Computed values

* Ni2CuAl in Pmmm: optPBE-vdW (remark: without LO-TO splitting) highest zone-center phonon frequency 311 cm-1
* Ta3Zn2N in P4132: SevenNet-0 (machine-learned potential) (remark: without LO-TO splitting) highest zone-center phonon frequency 528 cm-1
* RuCo6 in R-3: PBEsol (remark: without LO-TO splitting) highest zone-center phonon frequency 252 cm-1
* Sc4IrCo2 in R-3m: PBEsol (remark: without LO-TO splitting) highest zone-center phonon frequency 275 cm-1
* MgZr3Rh4 in R-3m: SevenNet-l3i5 (machine-learned potential) (remark: without LO-TO splitting) highest zone-center phonon frequency 219 cm-1
* CaPdZnGa in R3m: PBEsol (remark: without LO-TO splitting) highest zone-center phonon frequency 221 cm-1
* Zn2GeTe4 in I-42m: PET-OMAD-S (machine-learned potential) (remark: without LO-TO splitting) highest zone-center phonon frequency 219 cm-1
* HfZrAg in P4/mmm: PET-MAD-S 1.6 (machine-learned potential) (remark: without LO-TO splitting) highest zone-center phonon frequency 187 cm-1
* Cs2NiBr5 in I4mm: PET-OMat-S (machine-learned potential) (remark: without LO-TO splitting) highest zone-center phonon frequency 266 cm-1
* Au8In in C2/m: PBEsol (remark: without LO-TO splitting) highest zone-center phonon frequency 141 cm-1
* Sc2AuGa3 in P3m1: PET-OMAD-S (machine-learned potential) (remark: without LO-TO splitting) highest zone-center phonon frequency 244 cm-1
* Ti4VPd3 in P4/mmm: PBEsol (remark: without LO-TO splitting) highest zone-center phonon frequency 333 cm-1
* Sc2NiAg in P4/mmm: PBEsol (remark: without LO-TO splitting) highest zone-center phonon frequency 253 cm-1
* Bi2STeI2 in Pm: rVV10 (remark: without LO-TO splitting) highest zone-center phonon frequency 216 cm-1
* PtNi8 in I4/mmm: MEAM (force field) (remark: without LO-TO splitting) highest zone-center phonon frequency 274 cm-1
* Zr3Rh2PdAl3 in P-62m: PBEsol (remark: without LO-TO splitting) highest zone-center phonon frequency 331 cm-1
* V4WIr5 in P4/mmm: PET-OMat-S (machine-learned potential) (remark: without LO-TO splitting) highest zone-center phonon frequency 292 cm-1
* Zr6B2CS3 in C2/m: PET-OMat-S (machine-learned potential) (remark: without LO-TO splitting) highest zone-center phonon frequency 556 cm-1
* Ba2La4As3N2 in I4/mmm: PET-MAD-S 1.6 (machine-learned potential) (remark: without LO-TO splitting) highest zone-center phonon frequency 355 cm-1
* AlP3 in R-3m: PBEsol (remark: without LO-TO splitting) highest zone-center phonon frequency 403 cm-1
* TiTaNb2N4 in P4mm: PET-OMat-S (machine-learned potential) (remark: without LO-TO splitting) highest zone-center phonon frequency 581 cm-1
* Ag5Cu in P-3m1: SevenNet-0 (machine-learned potential) (remark: without LO-TO splitting) highest zone-center phonon frequency 187 cm-1
* Ta2IrAl3 in P63/mmc: PET-OMat-S (machine-learned potential) (remark: without LO-TO splitting) highest zone-center phonon frequency 521 cm-1
* Ir2O2F3 in C2/c: PBEsol (remark: without LO-TO splitting) highest zone-center phonon frequency 776 cm-1
* YAuAgIn in F-43m: PET-OMAD-S (machine-learned potential) (remark: without LO-TO splitting) highest zone-center phonon frequency 159 cm-1
* Pt2SnBi in Pmmn: PET-OMAD-S (machine-learned potential) (remark: without LO-TO splitting) highest zone-center phonon frequency 193 cm-1
* AgBGeO4 in I-4: PBEsol (remark: without LO-TO splitting) highest zone-center phonon frequency 921 cm-1
* ordered Mg0.5Zn0.5Zr2 in P4/mmm: r2SCAN (remark: doubtful: it relaxed to a cell whose proportions differ from the given one's by over 8%; without LO-TO splitting) highest zone-center phonon frequency 229 cm-1
* VSiTe in P4/nmm: rVV10 (remark: without LO-TO splitting) highest zone-center phonon frequency 418 cm-1
* V4CrMn in P4/mmm: MACE-MPA-0 (machine-learned potential) (remark: without LO-TO splitting) highest zone-center phonon frequency 322 cm-1
* SrPtZn in P63/mmc: PET-OMat-S (machine-learned potential) (remark: without LO-TO splitting) highest zone-center phonon frequency 192 cm-1
* MgZn2P2 in P-3m1: PBEsol (remark: without LO-TO splitting) highest zone-center phonon frequency 296 cm-1